Calculated properties

rev-vdW-DF2//r2SCAN+rVV10 run on clean Cu(111) surface, reaction Ru(EtCp)(dmpd) → Ru(dmpd)* + EtCp* (Ru(EtCp)(dmpd) = (2,4-dimethylpentadienyl)(ethylcyclopentadienyl)ruthenium) at a full inhibitor layer of aniline (bound by aniline → C6H6N* + ½ H2; 5.4 per nm²), cell footprint 1.48 nm² (remark: not checked against measurements; a surface atom is drawn up, over an unknown barrier; from a constrained structure, not a true saddle) finished: ΔE‡ relative to the separated reactants = 2.82 eV, activation energy from the adsorbed state = 3.27 eV, transition-state destabilization by the inhibitor (positive if raised), inhibited minus uninhibited surface at their respective best sites = 2.31 eV
rev-vdW-DF2//r2SCAN+rVV10 run on O-precovered Ru(0001) (θ = 0.25 ML, hcp hollows, 2×2 structure), reaction Ru(tmm)(CO)3 → Ru(tmm)(CO)2* + CO* (Ru(tmm)(CO)3 = tricarbonyl(trimethylenemethane)ruthenium) at a full inhibitor layer of aniline (bound by aniline → C6H6N* + ½ H2; 4.0 per nm²), less one molecule per cell,, cell footprint 1.76 nm² (remark: not checked against measurements; a higher saddle may lie on the way; from a constrained structure, not a true saddle; the top may be a constrained point on the way into the layer) finished: ΔE‡ relative to the separated reactants = -0.17 eV, transition-state destabilization by the inhibitor (positive if raised), inhibited minus uninhibited surface at their respective best sites = 2.20 eV
optB88-vdW//r2SCAN+rVV10 run on bare TiN(100), reaction Mo(CO)6 → Mo(CO)5* + CO* at a full inhibitor layer of ethanol (bound by EtOH → C2H5O* + ½ H2; 6.7 per nm²), 1.78 nm² cell (remark: not checked against measurements; from a constrained structure, not a true saddle) finished: ΔE‡ relative to the separated reactants = 1.45 eV, transition-state destabilization by the inhibitor (positive if raised), inhibited minus uninhibited surface at their respective best sites = 2.27 eV
rev-vdW-DF2//r2SCAN+rVV10 run on bare W(110), reaction Hf(NMe2)4 → C8H23HfN4* + H* (by C-H scission; Hf(NMe2)4 = tetrakis(dimethylamido)hafnium) at a full inhibitor layer of dichlorodimethylsilane (bound by SiMe2Cl2 → SiC2H6* + 2 Cl*; 2.0 per nm²), less one molecule per cell,, 1.48 nm² cell (remark: not checked against measurements) finished: ΔE‡ relative to the separated reactants = -0.48 eV, activation energy from the adsorbed state = 0.38 eV, transition-state destabilization by the inhibitor (positive if raised), inhibited minus uninhibited surface at their respective best sites = 2.56 eV, energy of the adsorbed products relative to the separated reactants = -0.71 eV
r2SCAN+rVV10 run on aminated (001) surface of monoclinic HfO2 with bridging NH2 and OH densities of 3.8 and 3.8 nm⁻², respectively, reaction [C6H5N]H* + HfCl4 → [C6H5N]HfCl3* + HCl at a full inhibitor layer of aniline (bound by aniline + NH2* → C6H6N* + NH3; 3.8 per nm²), less one molecule per cell,, cell footprint 1.06 nm² (remark: not checked against measurements; from a constrained structure, not a true saddle; the slab has a lower form; the true top may be higher) finished: ΔE‡ relative to the separated reactants = -0.58 eV, activation energy from the adsorbed state = 1.39 eV
rev-vdW-DF2//r2SCAN+rVV10 run on amorphous SiO2 with 4.1×10¹⁴ OH/cm², reaction O-H* + AlHMe2 → O-AlHMe* + CH4 (AlHMe2 = hydridodimethylaluminium) at a full inhibitor layer of (dimethylamino)trimethylsilane (bound by SiMe3(NMe2) + H* → SiC3H9* + C2H7N; 2.8 per nm²), cell footprint 1.45 nm² (remark: not checked against measurements; one patch of a glass that a learned potential made; the slab has a lower form) finished: ΔE‡ relative to the separated reactants = 0.18 eV, activation energy from the adsorbed state = 0.71 eV, transition-state destabilization by the inhibitor (positive if raised), inhibited minus uninhibited surface at their respective best sites = 1.05 eV, energy of the adsorbed products relative to the separated reactants = -1.69 eV, net reaction energy with reactants and products at infinite separation = -1.85 eV
optB88-vdW//r2SCAN+rVV10 run on clean Mo(110) surface, reaction MoF6 → MoF4* + F* + F* at a full inhibitor layer of (dimethylamino)trimethylsilane (bound by SiMe3(NMe2) → SiC5H14N* + ½ H2; 2.0 per nm²), less one molecule per cell,, cell footprint 1.54 nm² (remark: not checked against measurements; from a constrained structure, not a true saddle) finished: ΔE‡ relative to the separated reactants = -4.37 eV
rev-vdW-DF2//r2SCAN+rVV10 run on Ru(0001) surface covered by disordered RuO2 with 3.8 OH/nm² (Ru native-oxide model), reaction MoO2Br2 → MoO2Br* + Br*, cell footprint 1.57 nm² (remark: r2SCAN+rVV10 missed its lab check on barriers; its electronic state is in doubt; one patch of a glass that a learned potential made; the saddle may be that of another motion) finished: ΔE‡ relative to the separated reactants = -0.72 eV
optB88-vdW//r2SCAN+rVV10 run on clean Co(0001) surface, reaction MoCl5 → MoCl4* + Cl* at a full inhibitor layer of butylphosphonic acid (bound by BuPO3H2 → PC4H10O3* + ½ H2; 5.4 per nm²), cell footprint 1.47 nm² (remark: not checked against measurements; a surface atom is drawn up, over an unknown barrier; from a constrained structure, not a true saddle; the true top may be higher) finished: ΔE‡ relative to the separated reactants = 3.33 eV
HSE06-D3(BJ)//r2SCAN+rVV10 run on a-MoO3 with 4.1 OH/nm² (Mo native oxide model), reaction Ru(EtCp)2 → C14H17Ru* + H* (by C-H scission, and then H2O leaves to the gas; Ru(EtCp)2 = bis(ethylcyclopentadienyl)ruthenium) at a full inhibitor layer of 3-hexyne (bound by hexyne + H* → C6H11*; 2.7 per nm²), less one molecule per cell,, cell footprint 1.46 nm² (remark: not checked against measurements; from a constrained structure, not a true saddle; one patch of a glass that a learned potential made) finished: ΔE‡ relative to the separated reactants = 0.45 eV, activation energy from the adsorbed state = 1.29 eV, transition-state destabilization by the inhibitor (positive if raised), inhibited minus uninhibited surface at their respective best sites = 0.45 eV
rev-vdW-DF2//r2SCAN+rVV10 run on amorphous Al2O3 with 7.2×10¹⁴ OH/cm², reaction O-H* + MoCl5 → O-MoCl4* + HCl at a full inhibitor layer of phenylphosphonic acid (bound by PhPO3H2 + OH* → PC6H6O3* + H2O; 3.6 per nm²), less one molecule per cell,, cell footprint 1.11 nm² (remark: not checked against measurements; one patch of a glass that a learned potential made; the slab has a lower form) finished: ΔE‡ relative to the separated reactants = 0.36 eV, activation energy from the adsorbed state = 1.22 eV, transition-state destabilization by the inhibitor (positive if raised), inhibited minus uninhibited surface at their respective best sites = 1.37 eV, energy of the adsorbed products relative to the separated reactants = 0.23 eV, net reaction energy with reactants and products at infinite separation = -0.35 eV
ωB97M-V//r2SCAN+rVV10 run on La2O3(0001) (hexagonal, hydroxylated, 10.0 OH/nm²), reaction O-H* + Hf(NMe2)4 → O-Hf(NMe2)3* + HNMe2 (Hf(NMe2)4 = tetrakis(dimethylamido)hafnium) at a full inhibitor layer of butanethiol (bound by BuSH + OH* → C4H9S* + H2O; 5.8 per nm²), cell footprint 1.20 nm² (remark: not checked against measurements; from a constrained structure, not a true saddle; the slab has a lower form; the surface has many forms, and lower ones may exist) finished: ΔE‡ relative to the separated reactants = 10.09 eV, activation energy from the adsorbed state = 10.79 eV, transition-state destabilization by the inhibitor (positive if raised), inhibited minus uninhibited surface at their respective best sites = 11.75 eV
HSE06-D3(BJ)//r2SCAN+rVV10 run on OH-terminated wz-CoO(0001), 5.7 bridge-bonded OH per nm², a model for cobalt's native oxide, reaction O-H* + MoO2Cl2 → O-MoO2Cl* + HCl at a full inhibitor layer of 3-hexyne (bound by hexyne + H* → C6H11*; 2.8 per nm²), less one molecule per cell,, cell footprint 1.40 nm² (remark: not checked against measurements) finished: ΔE‡ relative to the separated reactants = -1.27 eV, activation energy from the adsorbed state = 0.79 eV, transition-state destabilization by the inhibitor (positive if raised), inhibited minus uninhibited surface at their respective best sites = 0.26 eV